Simulation summary

C2In2TiV3 [#156] / PBEsol+SOC / density of states within about 0.2 eV of the Fermi level: 0.620 states/eV per atom